{"compound": "HfAl2Mn3", "space_group": "P4/mmm, tetragonal", "method": "PET-OMat-S (machine-learned potential)", "remark": "doubtful: it relaxed to a cell whose proportions differ from the given one's by over 8%", "volume [Å³/atom]": 14.0}